First-principles data

| crystal | space group | case | theory | one-dimensional root-mean-square displacement of barium at 298 K from r2SCAN [Å] |
|---|---|---|---|---|
| BaPd5Sb4 | I-4 | element: Ba | r2SCAN, harmonic | 0.157 |
| BaCu2S2 | I4/mmm | element: Ba | r2SCAN, harmonic | 0.109 |